Calculated properties

HSE06+D3(BJ)//r2SCAN+rVV10 gives a cluster of 2 W atoms on adsorbate-free Si(100) in the p(2×2) buckled-dimer reconstruction (unreacted with the surface) (remark: the same calculation in r2SCAN+rVV10 missed its lab check; may include a change of the surface itself; an atom lies within the surface; rests on an intact structure that is metastable against reacting with the surface; the program warned about an electronic state) an energy of the heaped or upright form less the flat-lying form of 1.40 eV.
RPBE//rev-vdW-DF2 gives an adlayer of CN on Sc/Si-terminated ScSi(010) (axes c < a < b) (1.16 nm² cell) (remark: not checked against measurements; the surface itself rearranges; may be far too high, as forms that rebuild the surface were set aside) a mean energy of formation per adspecies at a surface density of 8.6 nm⁻², relative to CH4(g), NH3(g) and H2(g) of 2.66 eV, a mean energy of formation per adspecies at a surface density of 9.5 nm⁻², relative to CH4(g), NH3(g) and H2(g) of 2.81 eV and a mean energy of formation per adspecies at a surface density of 10.3 nm⁻², relative to CH4(g), NH3(g) and H2(g) of 3.06 eV.
r2SCAN predicts that indium(III) phosphide (InP) in F-43m (shear plane (111), shear direction [11-2], remaining stresses zero) has a lowest phonon frequency on a small supercell's q-grid at shear strain γ = 31.5% (zone-center acoustic modes omitted, negative for an unstable mode) of 0.93 THz.
HSE06 ΔSCF on r2SCAN+rVV10 geometries predicts that a C atom (in a molecule with no bond to the surface; bonded to 3 H and Si; one of 3 alike) of intact adsorbed SiMe3(NMe2) on amorphous InGaZnO4 surface at a coverage of 6.9 OH per nm² (adsorption density 0.86 nm⁻²) (remark: its lab check passed, but had no case like this; one small patch, and a learned potential made the glass; the surface is metastable, as it has a lower form) has a C 1s core-electron binding energy (CEBE) from the adsorbate-free substrate's vacuum level on a scale anchored to one measured line of 288.57 eV.
transition-state theory on r2SCAN+rVV10 gives MoCl5 adsorbed on a full inhibitor layer of butyl(dimethylamino)dimethylsilane (bound by SiMe2(nBu)(NMe2) + H* → SiC6H15* + C2H7N; 2.7 per nm²), less one molecule per cell, on a-Al2O3 with a surface OH coverage of 7.2 per nm² (1.11 nm² supercell) (remark: not checked against measurements; one patch of a glass that a learned potential made; the reference layer relaxed to a lower form; the slab has a lower form; with estimated vibrations) an Arrhenius E_a for molecular desorption at 400 °C of 1.22 eV, a log10 of the prefactor of molecular desorption in s⁻¹ at 400 °C of 18.6, a base-10 logarithm of the rate constant for desorption of the intact molecule in s⁻¹ at 250 °C of 6.8, a base-10 logarithm of the rate constant for desorption of the intact molecule in s⁻¹ at 400 °C of 9.4 and a base-10 logarithm of the rate constant for desorption of the intact molecule in s⁻¹ at 550 °C of 11.1.
B3LYP-D4/C-PCM predicts that the second transition state in the aqueous cleavage of the B-O bond of [B(OH)3-OSiH3]⁻ (a cluster model of borosilicate glass) by water (helped by H3PO4) (3 further explicit waters, etchant at 1 mol/L, dissociative path; at this point: B-O forms) has a B–O_LG distance (LG: leaving group) of 3.881 angstrom, a magnitude of the imaginary wavenumber of 233 cm-1, an interatomic distance r(B-O) for the developing bond of 1.993 angstrom and a ∠(incoming group···central atom–leaving group) of 43 deg.
rev-vdW-DF2 on r2SCAN+rVV10 geometries gives the reaction Si-C + H2 → Si-H + H-C of one molecule with one Si-C bond in hydrogenated amorphous silicon carbide (SiC:H) with 42% H (modelled as Si40C44H60) (at one 1.88 Å bond picked as typical, with the attacked Si bonded to 4 C, and the leaving C to 2 H and 2 Si at angles of 107°, 108° and 111° to the bond) (remark: not checked against measurements; the glass is a bond-switching model) an energy of the unreacted molecule adjacent to the bond vs. the isolated molecule and guest-free glass of -0.12 eV.
PBEsol on r2SCAN geometries predicts that substitutional Mn on the Al site at the (111) intrinsic stacking fault in aluminium antimonide (AlSb) in F-43m (in the q = -1 charge state) (remark: not checked against measurements) has a dopant segregation energy at the site closest to the fault plane, taken from the side of the polar fault with the lower dopant energy, negative values meaning segregation is favored of -0.001 eV and a dopant segregation energy at the most favorable site near the fault, taken from the side of the polar fault with the lower dopant energy, negative values meaning segregation is favored of -0.012 eV.
r2SCAN+rVV10//rev-vdW-DF2 gives CH3C(C)C(CH2)CH3 adsorbed on Ru/Si-terminated CsCl-type RuSi(110) (remark: the same calculation in rev-vdW-DF2 missed its lab check) a formation energy referenced to gas-phase CH4 and H2 of 6.07 eV.
PBEsol on HSE06 geometries predicts that C_O-C_Si in α-quartz silicon dioxide in P3221 (charge +1, spin 1/2, about C1 symmetry, nucleus: C with 1 O at 1.33 Å, 1 C at 1.45 Å and 1 Si at 1.93 Å, part of the defect and with the most spin) has a ¹³C Fermi contact term a of 57.4 MHz, a b(¹³C) (where A∥ = a + 2b) of 52.3 MHz and an integrated spin magnetization in the atom's Voronoi volume of 0.521 electrons.
r2SCAN with HSE06 band edges + a hydrogenic model with r2SCAN's band mass gives a Br_N center in wurtzite gallium(III) nitride in P63mc (remark: the host's gap may be too narrow) a (2+/+) charge transition level above the VBM of 3.10 eV, a (2+/+) charge transition level below the CBM of 0.11 eV, a (+/0) charge transition level above the VBM of 3.19 eV and a (+/0) charge transition level below the CBM of 0.03 eV.
r2SCAN+rVV10 on rescaled rev-vdW-DF2 geometries predicts that substitutional Pt at a site 5.2 Å below the Mo(111) surface (remark: the same calculation in rev-vdW-DF2 missed its lab check on pure metals) has a reaction energy ΔE for host + Pt(s) → Pt-substituted host + Mo(s) of 0.54 eV.
r2SCAN+rVV10 gives a polar o-phase (Pca21) HfO2 (001) film with 8 layers of metal ions and vacuum on both sides (polar axis c, each side gains 2 H2O for every 26 Å² cell, face names follow the film's polarization when cut) (remark: not checked against measurements; the film left that phase as it relaxed, and what it became depends on the search) a mean M–(μ_3-O) bond distance on the face with positive bound charge of 2.08 angstrom, a mean Bader charge of 3-coordinate oxygen at the positively polarised face of -1.29 e, an average bond length of OH coordinated to 2 cations on the positively polarized surface of 2.18 angstrom and an average Bader charge of OH coordinated to 2 cations on the positively polarized surface of -0.69 e.
PBEsol on HSE06 geometries predicts that N on O's site next to a vacancy of O in Si2N2O in Cmc21 (charge 0, spin 1/2, about Cs symmetry, nucleus: N with 2 Si at 1.69 Å, part of the defect and with the most spin) has a ¹⁴N isotropic hyperfine coupling constant of 19.7 MHz, a dipolar hyperfine coupling T of ¹⁴N (A∥ = A_iso + 2T) of 31.0 MHz, a ¹⁴N NQCC of 4.16 MHz and an integrated spin magnetization in the atom's Voronoi volume of 0.677 electrons.
ωB97M-V//ωB97X-D3(BJ) gives gaseous SiCl3(NHMe) (name: trichloro(methylamino)silane) (remark: not checked against measurements) a vertical IP of 9.81 eV, an ionization energy (adiabatic) of 9.16 eV, an EA_adiab of 0.26 eV and an E(neutral) − E(anion) at the anion's equilibrium geometry of 2.44 eV.
r2SCAN+rVV10 predicts that the reaction SiH4 → SiH3* + H* on germanium (100) surface, 2×1 dimer reconstruction, with one hydrogen atom on each dimer atom (1.28 nm² supercell) has a d_TS(Si–Ge) of the bond formed in the reaction of 3.46 angstrom, a d_TS(H–Ge) of the bond formed in the reaction of 1.93 angstrom, a Si–H separation at the saddle point for the bond that breaks of 1.52 angstrom and a lower limit on the imaginary-mode wavenumber at the TS of 133 cm-1.